Computed values

compound & space group & case & functional & remark & result \\
\hline
Al7BN8 & Cm & Ni on B's site, an ordered alloy & DD-RSH-CAM & less sure for a partly filled d or f shell; this method missed its lab check & acceptor level (-1/0) above E$_v$ 1.70 eV; acceptor level (-1/0) below E$_c$ 4.19 eV \\
a-Ga-Zn-O (cation ratio Ga:Zn = 1:2) & - & O atom (bonded to 4 Zn; 3.17 Å from the defect) at an O vacancy (charge +2; the missing O was bonded to 1 Ga and 3 Zn; nearest metals Zn at 2.1 Å, Zn at 2.3 Å, Zn at 2.5 Å, Ga at 3.1 Å and Zn at 3.3 Å) & r2SCAN & not checked against measurements; a learned potential made the glass; includes a lasting rearrangement of the glass; without the cell's charged background, about 0.2 eV higher per unit of positive charge; with the core hole its sign may differ & O 1s BE shift (initial state only) vs. mean O BE of the defect-free film -0.07 eV; change in the atom's initial-state O 1s binding energy on introducing the defect 0.53 eV \\
*C$_6$H$_6$ + *O → *cyclo[CCHCHCHCHCH] + *OH on the (100) facet of Ir & - & - & rev-vdW-DF2 & - & stretched C-H bond length in the TS geometry (bond breaking) 1.67 Å; TS H···O distance (bond formation) 1.06 Å; magnitude of the imaginary frequency at the transition state in the rigid-slab approximation 126 1/cm; q$_{Bader}$(ads) at the TS -0.75 e; ZPVE correction to the forward barrier height -0.10 eV \\
GaN(10$\bar{1}$0) slab with a single H adsorbed on every top-layer N and a single NH$_2$ on every top-layer Ga & - & band of the scissor of NH2 bonded to Ga (4 modes per cell) at the reacting site before the step N-H* + HfCl4 → N-HfCl3* + HCl, 1.0 nm² supercell & PBEsol & - & intensity-weighted band centre (harmonic) 1494 1/cm \\
α-cristobalite SiO$_2$(101) with a single-silanol density of 4.9 nm⁻² & - & reaction O-B(OiPr)2* + H2O → O-B(OH)(OiPr)* + iPrOH (co-reactant's ligand exchange; following O-H* + B(OiPr)3 → O-B(OiPr)2* + iPrOH; the grafted B is bonded to one O of the surface), 1.63 nm² surface cell & HSE06-D3(BJ)//r²SCAN+rVV10 & - & E$_{LUMO}$ of the reacted slab vs. vacuum (any gas-phase product removed) -1.42 eV \\
S-decorated O vacancy near the interface of amorphous La$_2$O$_3$ on amorphous SiO$_2$ & - & z = 0.5 Å into amorphous La$_2$O$_3$, with z = 0 at interface 1 & r2SCAN & one site in one model; includes a wider rearrangement of the stack; its depth differs with its charge; not checked against measurements & binding energy of S relative to a free S atom (positive if bound), Fermi level at the CBM of amorphous La$_2$O$_3$ 6.16 eV \\
an O vacancy with added H near the interface of amorphous Al2O3 on amorphous SiO2 & - & 0.5 Å into the amorphous SiO2 from interface 1 & HSE06 & one site in one model; the passivant doesn't stay bonded at the defect; includes a wider rearrangement of the stack; an unsure charge correction; its depth differs with its charge; this method missed its lab check & (+3/+1) charge transition level above the VBM of amorphous Al$_2$O$_3$ 1.98 eV \\
amorphous InGaZnO4 & - & reaction Zn-O + H2 → Zn-H + H-O of one molecule with one Zn-O bond, lowest found in a search over such bonds & r²SCAN+rVV10 & this method missed its lab check on reaction energies; a learned potential made the glass; the search is unsure in glasses with a metal; reducing the cations instead may be far more favourable; includes a lasting rearrangement of the glass & product-state energy with the free molecule plus empty glass as the zero of energy (negative = more stable) -0.34 eV \\
α-Al$_2$O$_3$ & - & calcium–magnesium defect pair (Ca$_{\mathrm{Al}}$–Mg$_{\mathrm{Al}}$), charge -1, spin 1/2, about C1 symmetry, nucleus: Al with 6 O at 1.85 to 1.98 Å, 1.85 Å from the atom with the most spin & DD-PBE0 on HSE06 geometries & - & ²⁷Al C$_Q$ -1.84 MHz; spin density integrated over the atom's Voronoi cell -0.002 electrons \\
sixfold-coordinated site on ScF$_3$(100) & - & reaction ScBr2* + F* → Sc vacancy + ScFBr2(g) at a top Sc atom (originally bonded to 6 F), surface unit cell of 1.62 nm² & RPBE//r²SCAN+rVV10 & not checked against measurements; includes a rearrangement of the surface; the vacancy's form may be peculiar to r2SCAN+rVV10 & ΔE$_{des}$ of the etch product 3.52 eV \\
a-In-Ga-O (cation ratio In:Ga = 1:1) & - & O atom (bonded to 2 In and 1 Ga; 3.05 Å from the defect) at an O vacancy (charge 0; the missing O was bonded to 1 In and 2 Ga; nearest metals Ga at 1.5 Å, In at 1.6 Å, Ga at 2.6 Å, Ga at 3.3 Å and In at 3.4 Å) & r2SCAN & not checked against measurements; a learned potential made the glass; with the core hole its sign may differ & O 1s BE shift (initial state only) vs. mean O BE of the defect-free film 0.15 eV; change in the atom's initial-state O 1s binding energy on introducing the defect -0.09 eV \\
elementary step SiBr$_3$CH$_3$* → SiBr$_3$* + CH$_3$* over Mo/Si-terminated MoSi$_2$(110) (tetragonal phase) & - & - & RPBE//rev-vdW-DF2 & not checked against measurements & Δ$_r$E for separately adsorbed species 0.49 eV \\
the reaction Rh(acac)(cod)* → Rh(cyclo[CH2CH2CHCHCH2CHCHCH])(acac)* + H* on Rh(111) precovered with 4.5 C2H5 per nm² & - & 1.57 nm² cell, acac: acetylacetonate, cod: 1,5-cyclooctadiene & rev-vdW-DF2 & this method missed its lab check on clean surfaces' barriers; any barrier to entering the layer is left out & transition-state energy referenced to the vapor-phase reactant 0.08 eV \\
5-layer WSe$_2$ multilayer stacked AbA BcB CaC AbA CaC from the bottom up & - & atomic planes listed from the bottom, A/B/C for anions and a/b/c for cations & optB86b-vdW & not checked against measurements; sensitive to the choice of valence shells & binding energy per pair of adjacent layers 24.84 meV Å⁻² \\
HfZrO$_4$ & Pc, no. 7 & aluminum–yttrium defect pair (Al$_{\mathrm{Zr}}$–Y$_{\mathrm{Zr}}$), polar orthorhombic phase, Hf and Zr in alternate (001) planes, charge -1, spin 1/2, about C1 symmetry, nucleus: Y with 8 O at 2.14 to 3.04 Å, part of the defect, 2.58 Å from the atom with the most spin & PBEsol on HSE06 geometries & this charge is never the stable one & spin density integrated over the atom's Voronoi cell 0.001 electrons \\
InAl$_3$As$_4$ & P$\bar{4}$3m, no. 215 & titanium incorporated on the aluminum sublattice (Ti$_{\mathrm{Al}}$), ordered alloy & r²SCAN with HSE06 band edges & this method missed its lab check on levels & no-phonon line energy for electron trapping by the defect in charge state +1 1.29 eV; reorganization energy for electron capture by the q = +1 defect 0.14 eV; avg. phonon energy (e⁻ capture at q = +1) 33 meV; lower bound on the Huang–Rhys factor S for electron capture in charge state +1 4.3; classical energy barrier to non-radiative electron capture by the defect in charge state +1 2.33 eV; emission bandwidth at 300 K for electron capture by a center of charge +1 0.21 eV \\
amorphous In-Zn oxide (In:Zn = 1:5) & - & In atom (bonded to 5 O; to 6 O without the defect; 2.42 Å from the defect) at an O vacancy (charge +2; the missing O was bonded to 2 In and 2 Zn; nearest metals Zn at 2.3 Å, Zn at 2.4 Å, In at 2.4 Å, In at 2.7 Å and Zn at 2.9 Å) & r2SCAN & not checked against measurements; a learned potential made the glass; without the cell's charged background, about 0.2 eV higher per unit of positive charge; with the core hole its sign may differ & In 1s BE shift (initial state only) vs. mean In BE of the defect-free film -0.23 eV; change in the atom's initial-state In 1s binding energy on introducing the defect 0.19 eV \\
V_O–H complex near the interface of Al$_2$O$_3$ with In-terminated InAs(001) & - & 0.4 Å into the amorphous Al2O3 from interface 1, the upper cation-terminated (001) face of InAs against Al2O3 & HSE06 & one site in one model & net spin moment, q = +1 0.00 μ_B; d(H–Al), shortest bond of the H atom, q = +1 1.860 Å; IAO atomic charge of H for the defect in charge state +1 -0.23 e \\
an NbOI2-type monolayer of TaOClI (Cl and I on alternate bridges, with the metals paired across Cl) & - & in a form with no polar shift, on its own relaxed lattice & PBEsol & not checked against measurements; it has no polar well & E$_{rel}$ (reference: polar structure) 0.0 meV per 8-atom cell \\
reaction Mo(CH2CHCH2)Cp(CO)2(g) + 23/3 O3(g) → Mo(s) + 10 CO2(g) + 5 H2O(g) & - & - & ωB97M-V with measured sublimation enthalpies & this method missed its lab check & ΔH$_{rxn}$(298 K) -65.68 eV \\
hydrogen-terminated silicon (100) in the 2×1 reconstruction (one H at each end of every dimer) & - & one impact of a neutral 15 eV Ar atom, normal incidence, aimed at a point 0.1 Å from the middle of the widest gap between the top atoms, trajectory passing 1.91 Å from a Si atom 1.2 Å below the top and 0.15 Å from a Si atom 2.5 Å below the top, slab at 0 K, at peak force on the projectile & r²SCAN+rVV10 on r²SCAN geometries & not checked against measurements; one trajectory, not a mean & P.E. w.r.t. the resting slab and a non-interacting projectile 9.17 eV \\
polar orthorhombic (Pca21) Hf$_{0.5}$Zr$_{0.5}$O$_2$ with Ba on 3.12% of the cation sites and compensating vacancies on 1.56% of the O sites & - & on a (111) polar-phase template at +2% epitaxial strain, in its own energetically favored orientation, one Zr$_{16}$Hf$_{15}$BaO$_{63}$ quasirandom configuration & r²SCAN+rVV10 & not checked against measurements & theoretical E$_g$ (counting any defect levels) 4.3 eV \\
the reaction Co(CH2CHCH2)(CO)3* → Co(CO)3* + CH2CHCH2* on Co/Si-terminated CoSi(100) precovered with 6.4 Cl per nm² & - & 1.56 nm² cell & RPBE//rev-vdW-DF2 & the surface itself rearranges; the layer rearranges into a higher form than its reference, and a lower one may exist; only an estimate, as no saddle converged; the reactant is unbound in this method, so this means little & barrier height from the adsorbed reactant to the transition state 1.58 eV \\
Hf$_{0.5}$Zr$_{0.5}$O$_2$ (polar orthorhombic, No. 29) doped with Al and Mo on 12.5% and 6.25% of the cation sites respectively & - & stress-free, one SQS (Hf$_{13}$Zr$_{13}$Al$_4$Mo$_2$O$_{64}$), homogeneous switching, polar layers become spacers and spacers become polar & r²SCAN+rVV10 & not checked against measurements & ΔE between final and initial polarization states, E$_{final}$ − E$_{initial}$, with dopants kept on their original sites -18.7 meV per formula unit; switched charge density along c divided by two (P$_s$) 35.5 μC/cm2 \\